r2SCAN+rVV10 gives the etch step *Ir + *OH + HF(g) → *Ir-F + H2O(g) (HF turning OH into H2O; once the site has reacted with 1 HF) on bare IrO2(110) (1.20 nm² cell) (remark: not checked against measurements; a better way to the gas may need less; a structure isn't fully relaxed; other bonds change too) a desorption energy of the gaseous reaction product of 2.71 eV.
HSE06-D3(BJ)//r2SCAN+rVV10 predicts that the reaction NH2* + MeOH → OMe* + NH3 (surface group's replacement) on amorphous Si2N2O with 1.7 NH2, 3.4 OH and 3.4 NH per nm² (1.18 nm² cell) (remark: not checked against measurements; its edge-sharing tetrahedra may be unusually reactive; one patch of a glass that a learned potential made) has an ETS relative to the separated reactants of 0.43 eV and a reverse barrier from an intermediate of 1.26 eV.
DFT (r2SCAN) predicts that He trapped at a vacancy of Ti in tetragonal TiAlN₂ (space group I4₁/amd) (He next to 6 N, one Al atom moved from its own site to a site of Ti) (remark: not checked against measurements; the lone vacancy reconstructs, with one Al atom moved from its own site to a site of Ti) has an interstitial He–vacancy binding energy without zero-point correction (positive = attractive) of 3.98 eV and a binding energy Eb between the vacancy and the He interstitial (zero-point vibrations included, positive if binding is favourable) of 4.03 eV.
rev-vdW-DF2 predicts that the Ir(acac)(CO)₂ adsorbate on iridium (211) with an Si precoverage of 2.2 per nm² (1.82 nm² cell, acac: acetylacetonate) (remark: this method missed its lab check on clean surfaces; it binds differently on the clean surface) has a ΔΔE_ads vs. clean surface (positive = weaker binding) of 0.98 eV.